DFT results

We ran SevenNet-0 (machine-learned potential) on MgRb2HF3 (Immm) and found that its enthalpy of formation is -2.34 eV/atom.
We ran PBEsol on TiGeO4 (I4_1/a) and found that its enthalpy of formation is -2.34 eV/atom.
When Ta4HfCN3 (Cm) is calculated with PET-OMAD-S (machine-learned potential), the enthalpy of formation is -1.10 eV/atom.
We ran r2SCAN on Hf2ZrCo3 (P4/mmm) (remark: doubtful) and found that its enthalpy of formation is -0.40 eV/atom.